Calculated properties

compound & theory & remark & segregation energy from the same defect in bulk NiSi (negative if bound) [eV] \\
\hline
diffusion of the pair of substitutional Mg and a vacancy on Si sites along the (011) twin boundary in MnP-type NiSi & RPBE & not checked against measurements & -0.35 \\